crystal & symmetry & system & theory & r²SCAN+U emission energy E$_{em}$ of Mn²⁺ [eV] \\
\hline
CaGe(BO$_{3}$)$_{2}$ & R$\bar{3}$ & - & r2SCAN+U, scaled to measurement & 2.32 \\
CaSbF$_{5}$ & Cc & - & r2SCAN+U, scaled to measurement & 2.07 \\
Mg4TeSe2S & P-4m2 & - & r2SCAN+U, scaled to measurement & 2.25 \\
BaCdS$_{2}$ & Pnma & - & r2SCAN+U, scaled to measurement & 2.26 \\
lakargiite (CaZrO$_{3}$) & - & - & r2SCAN+U, scaled to measurement & 2.00 \\
MgIn$_{2}$N$_{2}$ & R$\bar{3}$m & - & r2SCAN+U, scaled to measurement & 1.88 \\
Zn$_{3}$BeSe$_{4}$ & P$\bar{4}$3m & - & r2SCAN+U, scaled to measurement & 2.09 \\
Zn$_{2}$SiO$_{4}$ & I$\bar{4}$2d & - & r2SCAN+U, scaled to measurement & 2.30 \\
MgAl$_{2}$Se$_{2}$S$_{2}$ & R$\bar{3}$m & - & r2SCAN+U, scaled to measurement & 1.54 \\
CaZn2F6 & P-31m & - & r2SCAN+U, scaled to measurement & 2.02 \\
Ba2Ca(BO3)2 & C2/m & - & r2SCAN+U, scaled to measurement & 2.02 \\
Ca$_{3}$Si$_{2}$O$_{7}$ & Ima2 & - & r2SCAN+U, scaled to measurement & 2.12 \\
CaAl$_{2}$Se$_{4}$ & Cccm & ion: Mn2+, site: Ca & r2SCAN+U, scaled to measurement & 2.109 \\
Ca$_{3}$Al$_{2}$TiSi$_{3}$O$_{13}$F$_{2}$ & Cc & ion: Mn2+ & r2SCAN+U, scaled to measurement & 1.918 \\
Li$_{2}$Mg$_{2}$Si$_{4}$O$_{11}$ & P$\bar{1}$ & - & r2SCAN+U, scaled to measurement & 1.82 \\
α-CdO$_4$S & - & - & r2SCAN+U, scaled to measurement & 2.21 \\
Ca(OH)Cl & P6$_{3}$mc & - & r2SCAN+U, scaled to measurement & 2.02 \\
orthorhombic CaHfO$_{3}$ & Pnma & - & r2SCAN+U, scaled to measurement & 2.10 \\
hexagonal CaAl$_{2}$O$_{4}$ & - & - & r2SCAN+U, scaled to measurement & 2.12 \\
SrZn2O3 & Immm & - & r2SCAN+U, scaled to measurement & 1.65 \\
Cs$_{4}$Mg$_{3}$Cl$_{10}$ & Cmce & - & r2SCAN+U, scaled to measurement & 1.99 \\
Mg$_{2}$ZnO$_{3}$ & P$\bar{3}$m1 & ion: Mn2+, site: Mg & r2SCAN+U, scaled to measurement & 1.693 \\
NaCaAlF$_{6}$ & P$\bar{3}$1c & - & r2SCAN+U, scaled to measurement & 2.42 \\
rock-salt MgSe & - & - & r2SCAN+U, scaled to measurement & 1.93 \\